DFT results

PBE0-D3(BJ)//ωB97X-D3(BJ) predicts that the gas-phase ion-pair formation e⁻ + C7F8 → C7F7⁺ (SMILES F[C](F)c1c(F)c(F)c(F)c(F)c1F) + F⁻ + e⁻ (parent molecule: octafluorotoluene) (remark: not checked against measurements) has a reaction threshold energy from thermochemistry at 0 K of 9.12 eV.
PBE0-D3(BJ)//ωB97X-D3(BJ) gives the gas-phase dissociative ionization e⁻ + HNiPr2 → NHiPr⁺ (rearranged) + iPr + 2 e⁻ (parent molecule: diisopropylamine) a reaction threshold energy from thermochemistry at 0 K of 8.07 eV.
PBE0-D3(BJ)//ωB97X-D3(BJ) gives the gas-phase dissociative ionization e⁻ + AcOnBu → CH3CH2CH2CH2O + CH3CO⁺ + 2 e⁻ (parent molecule: butyl acetate) a reaction threshold energy from thermochemistry at 0 K of 11.14 eV.
ωB97M-V//ωB97X-D3(BJ) predicts that the gas-phase dissociative ionization e⁻ + HfCp2Cl → HfCp2⁺ + Cl + 2 e⁻ (remark: not checked against measurements) has a reaction threshold energy from thermochemistry at 0 K of 10.74 eV.
ωB97M-V//ωB97X-D3(BJ) predicts that the gas-phase dissociative electron attachment e⁻ + CH2FCH=CH2 → C2H3⁻ + CH2F (parent molecule: 3-fluoropropene) (remark: not checked against measurements) has a reaction threshold energy from thermochemistry at 0 K of 3.65 eV.
ωB97M-V//ωB97X-D3(BJ) gives Cl-atom loss on electron ionization of gaseous TiClBr2 (products: TiBr2⁺ + Cl + 2 e⁻) (remark: not checked against measurements) a reaction threshold energy from thermochemistry at 0 K of 12.42 eV.
r2SCAN-D4//ωB97X-D3(BJ) predicts that the process e⁻ + YCl2(NCO) → YCl2⁻ + NCO (DEA, gas phase) (remark: not checked against measurements) has a reaction threshold energy from thermochemistry at 0 K of 4.03 eV.
PBE0-D3(BJ)//ωB97X-D3(BJ) gives the gas-phase dissociative electron attachment e⁻ + Zn(CH2SiMe3)Cl → ZnCl + CH2SiMe3⁻ (remark: not checked against measurements) a reaction threshold energy from thermochemistry at 0 K of 2.42 eV.
PBE0-D3(BJ)//ωB97X-D3(BJ) gives the gas-phase dissociative ionization e⁻ + VO(OMe)3 → VO(OMe)2 + OCH3⁺ (rearranged) + 2 e⁻ (remark: not checked against measurements) a reaction threshold energy from thermochemistry at 0 K of 10.81 eV.
PBE0-D3(BJ)//ωB97X-D3(BJ) gives the gas-phase dissociative electron attachment e⁻ + AlMeCl → AlMe + Cl⁻ (remark: not checked against measurements) a reaction threshold energy from thermochemistry at 0 K of 0.21 eV.
ωB97M-V//ωB97X-D3(BJ) gives the gas-phase dissociative electron attachment e⁻ + GaMe2(NC4H8) → GaMe(NC4H8) + CH3⁻ (ligand: pyrrolidino) (remark: not checked against measurements) a reaction threshold energy from thermochemistry at 0 K of 3.25 eV.
r2SCAN-D4//ωB97X-D3(BJ) gives the gas-phase dissociative ionization e⁻ + Si(NMe2)4 → Si(NMe2)3⁺ + NMe2 + 2 e⁻ (remark: not checked against measurements) a reaction threshold energy from thermochemistry at 0 K of 8.82 eV.
ωB97M-V//ωB97X-D3(BJ) gives the gas-phase dissociative electron attachment e⁻ + Ta(NtBu)Cl3 → Ta(NtBu)Cl2 + Cl⁻ (remark: not checked against measurements) a reaction threshold energy from thermochemistry at 0 K of 1.30 eV.
r2SCAN-D4//ωB97X-D3(BJ) gives the gas-phase dissociative electron attachment e⁻ + C3F8 → i-C3F7 + F⁻ (parent molecule: octafluoropropane) (remark: not checked against measurements) a reaction threshold energy from thermochemistry at 0 K of 1.54 eV.
r2SCAN-D4//ωB97X-D3(BJ) gives the gas-phase dissociative electron attachment e⁻ + AsH2(tBu) → AsH(tBu)⁻ + H (remark: not checked against measurements) a reaction threshold energy from thermochemistry at 0 K of 2.00 eV.
r2SCAN-D4//ωB97X-D3(BJ) predicts that the gas-phase DEA reaction SbFCl2 + e⁻ → SbFCl + Cl⁻ (remark: not checked against measurements) has a reaction threshold energy from thermochemistry at 0 K of -0.05 eV.
CCSD(T)//ωB97X-D3(BJ) predicts that the reaction MoOS(g) + e⁻ → MoS⁺(g) + O⁻(g) + e⁻ (remark: not checked against measurements; some of this molecule's thresholds have a large triples correction; spin-contaminated) has a reaction threshold energy from thermochemistry at 0 K of 12.29 eV.
CCSD(T)//ωB97X-D3(BJ) gives the gas-phase dissociative electron attachment e⁻ + AsO2 → AsO⁻ + O (remark: not checked against measurements) a reaction threshold energy from thermochemistry at 0 K of 2.38 eV.
B2GP-PLYP-D3(BJ)//ωB97X-D3(BJ) gives H⁺ fragment ion production via e⁻ + CF3CH2OCF2CHF2 → CHF2CF2OCHCF3 + H⁺ + 2e⁻ in the gas phase (parent molecule: 1,1,2,2-tetrafluoroethyl 2,2,2-trifluoroethyl ether) (remark: this method's mean absolute error is over its lab check's limit) a reaction threshold energy from thermochemistry at 0 K of 17.75 eV.
r2SCAN-D4//ωB97X-D3(BJ) gives electron-attachment-induced dissociation of gaseous PdBr into Br⁻ and a neutral palladium atom (remark: not checked against measurements) a reaction threshold energy from thermochemistry at 0 K of -0.52 eV.
r2SCAN-D4//ωB97X-D3(BJ) gives the gas-phase dissociative electron attachment e⁻ + AlMe3(thf) → AlMe3⁻ + THF (thf: tetrahydrofuran) (remark: not checked against measurements) a reaction threshold energy from thermochemistry at 0 K of 0.92 eV.
r2SCAN-D4//ωB97X-D3(BJ) predicts that the gas-phase dissociative electron attachment e⁻ + SiCl3(NH3) → SiCl3⁻ + NH3 (remark: not checked against measurements) has a reaction threshold energy from thermochemistry at 0 K of -2.34 eV.
PBE0-D3(BJ)//ωB97X-D3(BJ) predicts that the dissociative attachment process e + SiFClBrI → Cl + SiFBrI⁻ in the gas phase (remark: not checked against measurements) has a reaction threshold energy from thermochemistry at 0 K of 1.56 eV.
CCSD(T)//ωB97X-D3(BJ) predicts that the gas-phase dissociative ionization e⁻ + WO(OH)2 → WO(OH)⁺ + OH + 2 e⁻ (remark: not checked against measurements) has a reaction threshold energy from thermochemistry at 0 K of 13.41 eV.